Simulation summary

Formula & Method & Remark & Segregation energy from the Ru lattice interior, most stable bulk site as reference (negative = stable segregation) [eV] \\
\hline
P diffusion along the (10-13)[1-210] symmetric tilt grain boundary in hcp Ru & RPBE & the same calculation in r2SCAN missed its lab check & -1.03 \\